KBiTe₂ (No. 166)
functional: DFT-r2SCAN
net spin moment: 0.0 μ_B/atom

perovskite SrHfS3 (Pnma)
functional: r2SCAN+rVV10
net spin moment: 0.0 μ_B/atom

NdPO4 (I41/amd)
functional: DFT-r2SCAN
remark: 4f moments left out
net spin moment: 0.0 μ_B/atom

orthorhombic LiTiO(PO₄)
functional: DFT-r2SCAN
net spin moment: 0.0 μ_B/atom

LiAgF₆ (No. 148)
functional: r2SCAN+rVV10
net spin moment: 0.0 μ_B/atom

CaRh₂O₄ (No. 11)
functional: DFT-r2SCAN
net spin moment: 0.0 μ_B/atom

NaCuNb₂S₄ (No. 166)
functional: BEEF-vdW
net spin moment: 0.0 μ_B/atom

Rb₂ZnSnTe₄ (No. 121)
functional: r2SCAN+rVV10
net spin moment: 0.0 μ_B/atom

Rb₄HfO₄ (No. 2)
functional: DFT-r2SCAN
net spin moment: 0.0 μ_B/atom

Cs₂BeSiO₄ (No. 216)
functional: DFT-r2SCAN
net spin moment: 0.0 μ_B/atom

Hg2CdZnS4 (Pmm2)
functional: r2SCAN+rVV10
net spin moment: 0.0 μ_B/atom

FePdSb (No. 129)
functional: DFT-r2SCAN
net spin moment: 1.0 μ_B/atom

TlBrCl (No. 80)
functional: r2SCAN+rVV10
net spin moment: 0.0 μ_B/atom

ThTcSi (No. 62)
functional: DFT-r2SCAN
net spin moment: 0.0 μ_B/atom

L21 ScNi₂In
functional: DFT-r2SCAN
net spin moment: 0.0 μ_B/atom

Ni₃Be (No. 221)
functional: DFT-PBE
net spin moment: 0.3 μ_B/atom

ZnZrTa₂O₈ (No. 3)
functional: DFT-r2SCAN
net spin moment: 0.0 μ_B/atom

Sr₂CoSbO₆ (No. 2)
functional: r2SCAN+U
net spin moment: 0.0 μ_B/atom

Li₂AuGe (No. 216)
functional: DFT-PBE
net spin moment: 0.0 μ_B/atom

SrMgGeO₄ (No. 62)
functional: DFT-r2SCAN
net spin moment: 0.0 μ_B/atom

ThPa₉ (No. 129)
functional: DFT-r2SCAN
net spin moment: 0.0 μ_B/atom

stillwellite-type LaGeBO₅ (No. 144)
functional: DFT-r2SCAN
net spin moment: 0.0 μ_B/atom

Sc₂O₂Se (No. 164)
functional: r2SCAN+rVV10
net spin moment: 0.0 μ_B/atom

Cu₇Ga (No. 225)
functional: DFT-r2SCAN
net spin moment: 0.0 μ_B/atom